DFT results

Calculations on a neutral Pb vacancy (V_{Pb}) in galena (PbS) (supercell of 32 atoms, under sulfur-rich conditions) with r2SCAN yield a defect formation energy of 1.39 eV.
With r2SCAN+D3(BJ)-ATM+SOC, we obtain for neutral interstitial Li (Li_{i}) in W3NbS8 (Pmm2, no. 25) (24-atom supercell, elemental reference states) (remark: doubtful: it includes the strain energy of another functional's geometry) a defect formation energy of -2.07 eV.
Calculations on a neutral Pd vacancy (V_{Pd}) (site 2 of 3) in tetragonal PdS (supercell of 32 atoms, under palladium-rich conditions) with PBEsol (remark: doubtful: it includes the strain energy of another functional's geometry) yield a defect formation energy of 2.48 eV.
With WC, we obtain for a neutral Sn vacancy (V_{Sn}) (site 3 of 4) in ordered Sn0.5Ge0.25Si0.25 (P3m1, no. 156) (32-atom supercell, elemental reference states) (remark: doubtful: it includes the strain energy of another functional's geometry) a defect formation energy of 2.61 eV.
With PBE, we obtain for a neutral Sc vacancy (V_{Sc}) in Cu4ScY3 (Im-3m, no. 229) (32-atom supercell, elemental reference states) a defect formation energy of 1.78 eV.
Calculations on a neutral Te-on-Mo antisite in 2H-MoTe2 (P63/mmc) (under -2% of biaxial strain in the (0001) plane, 24-atom cell, Te-rich) with PET-OMat-S (machine-learned potential) (remark: doubtful: it includes the strain energy of another functional's geometry) yield a defect formation energy of 2.85 eV.
With optB86b-vdW, we obtain for a neutral Mo vacancy (V_{Mo}) (site 2 of 4) in ordered MoS1.75Se0.25 (Pm, no. 6) (24-atom supercell, elemental reference states) (remark: doubtful: it includes the strain energy of another functional's geometry) a defect formation energy of 5.86 eV.
Calculations on a neutral Cd vacancy (V_{Cd}) (next to 3 S and 1 Te) in ordered CdS0.5Te0.5 (P3m1, no. 156) (36-atom supercell, elemental reference states) with LDA yield a defect formation energy of 2.33 eV.
Calculations on a neutral Zr vacancy (V_{Zr}) in rock-salt ZrAs (supercell of 32 atoms, under zirconium-rich conditions) with MACE-MPA-0 (machine-learned potential) yield a defect formation energy of 1.36 eV.
With PBE, we obtain for a neutral Na vacancy (V_{Na}) in C15 Au2Na (supercell of 24 atoms, under sodium-rich conditions) a defect formation energy of 1.36 eV.
Calculations on a neutral O vacancy (site 3 of 3) in Ba3Zr2O7 (I4/mmm) (24-atom cell, from the pure elements) with r2SCAN yield a defect formation energy of 6.54 eV.
Calculations on a neutral Ge vacancy (V_{Ge}) in Ge2SiC (P-4m2, no. 115) (32-atom supercell, elemental reference states) with PBEsol yield a defect formation energy of 1.51 eV.